Q: What does PBE+D3(BJ) give for SiZrGe2O8 in Pmm2, orthorhombic?
A: The density ρ is 4.965 g/cm^3, the mean nearest-neighbour distance is 1.848 Å, the cell length a is 2.973 Å, the length of lattice vector b is 3.599 Å, the lattice constant c is 12.27 Å and the avg. NN distance at the Si site (4 neighbors) is 1.798 Å.

Q: What does PBEsol give for MgS3 in P-421m?
A: The density ρ is 2.212 g/cm^3, the mean nearest-neighbour distance is 2.184 Å, the cell length a is 6.641 Å, the lattice constant c is 4.101 Å and the avg. NN distance at the Mg site (12 neighbors) is 3.363 Å.

Task: estimate the PBE result for ordered Na0.5Li0.5NbSe3 in R32, rhombohedral.
Answer: density ρ 4.829 g/cm^3, mean nearest-neighbour distance 2.585 Å, cell length a 6.934 Å, lattice constant c 17.09 Å and mean distance between the Se site and its first-shell neighbors 2.576 Å

Task: estimate the PBEsol result for TaSrSe2 in P-6m2, hexagonal.
Answer: density ρ 6.911 g/cm^3, mean nearest-neighbour distance 2.715 Å, cell length a 3.579 Å, lattice constant c 9.239 Å and avg. NN distance at the Sr site (2 neighbors) 3.020 Å

Q: What does PBE give for PbSiC2 in P3m1, trigonal?
A: The density ρ is 7.472 g/cm^3, the mean nearest-neighbour distance is 2.015 Å, the cell length a is 3.417 Å, the lattice constant c is 11.40 Å and the avg. NN distance at the Pb site (4 neighbors) is 2.219 Å.

Task: estimate the r2SCAN result for Li2S3 in Cmc21.
Answer: density ρ 1.935 g/cm^3, mean nearest-neighbour distance 2.251 Å, cell length a 6.602 Å, lattice constant c 7.264 Å and mean distance between the Li site and its first-shell neighbors 2.848 Å

Q: What does rev-vdW-DF2 give for MgSn3S4 in Pmm2, orthorhombic (pressure: 4.5 GPa)?
A: The density ρ is 4.882 g/cm^3, the mean nearest-neighbour distance is 2.666 Å and the avg. NN distance at the S site (4 neighbors) is 2.751 Å.

Q: What does PBEsol give for GaAlB2As4 in Pmm2?
A: The density ρ is 4.740 g/cm^3, the mean nearest-neighbour distance is 2.268 Å, the cell length a is 3.440 Å, the length of lattice vector b is 4.878 Å, the lattice constant c is 8.727 Å and the mean distance between the As site and its first-shell neighbors is 2.382 Å.

Q: What does PBE give for B20 NiSi (biaxially strained by +0.8% in the (001) plane)?
A: The density ρ is 6.217 g/cm^3, the mean nearest-neighbour distance is 2.369 Å, the shortest center-to-vertex distance in the Ni coordination polyhedron is 2.369 Å, the longest Ni bond length in the first coordination shell is 2.464 Å and the out-of-plane strain normal to (001) is -1.084 %.
Measurements on unstrained NiSi (Pnma) find a density of 5.93 g/cm³.

Task: estimate the PBEsol result for YAlN2 in C2.
Answer: density ρ 4.372 g/cm^3, mean nearest-neighbour distance 1.958 Å, cell length a 10.65 Å, length of lattice vector b 6.170 Å, lattice constant c 6.046 Å and lattice angle β of the conventional cell 124.3 degrees

Task: estimate the PBE result for η-Cu2In in P63/mmc.
Answer: density ρ 8.606 g/cm^3, mean nearest-neighbour distance 2.620 Å, cell length a 4.471 Å, lattice constant c 5.393 Å and mean distance between the Cu site and its first-shell neighbors 2.838 Å
In experiments on it, a = 4.29 Å (NiAs type, room-temperature phase).

Task: estimate the PBEsol result for ordered Mg0.5Hg0.5Te in R3m, rhombohedral.
Answer: density ρ 5.865 g/cm^3, mean nearest-neighbour distance 2.798 Å, cell length a 4.598 Å, lattice constant c 22.28 Å and avg. NN distance at the Hg site (4 neighbors) 2.821 Å